DFT results

Mg2In2Te2Se3 (C2) | HSE06+D3 | theoretical band gap: 2.18 eV